amorphous InGaZnO4 quenched at 270 K/ps, In atom (with a share of the trapped electrons; neighbours O at 2.17, 2.23, 2.35 and 2.37 Å; nearest metal Ga at 2.71 Å; 1.99 Å from the defect) at an O vacancy (charge 0; the missing O was bonded to 1 In and 2 Ga; nearest metals Ga at 1.7 Å, In at 2.0 Å, Ga at 2.1 Å, Ga at 3.0 Å and Zn at 3.3 Å) by HSE06 ΔSCF on r2SCAN geometries (remark: not checked against measurements; a learned potential made the glass) => In 3d core-level binding energy shift relative to the In average in the defect-free film -0.19 eV